Calculations on TiW3Si2C6 [P3m1] with PBEsol yield a ΔH_f of 0.26 eV/atom.
With PBEsol, we obtain for orthorhombic ZrAuAl [#62] a ΔH_f of -0.67 eV/atom.
With LDA, we obtain for tetragonal Y4Ag3Zn [#123] (remark: doubtful: it includes the strain energy of another functional's geometry) a ΔH_f of -0.32 eV/atom.
Calculations on trigonal Sn3Zn3Se5Te [#156] with PBEsol yield a ΔH_f of -0.36 eV/atom.
With PBEsol, we obtain for cubic UFe2In [#225] (remark: doubtful) a ΔH_f of 0.16 eV/atom.
Calculations on orthorhombic K8AgAuBr6 [#71] with PET-OMAD-S (machine-learned potential) yield a ΔH_f of -1.33 eV/atom.
With HSE06, we obtain for Pt3Ni3Mg2 [Pmmm] a ΔH_f of -0.58 eV/atom.
With PBEsol, we obtain for ScHfTi2N4 [P2/m] a ΔH_f of -2.01 eV/atom.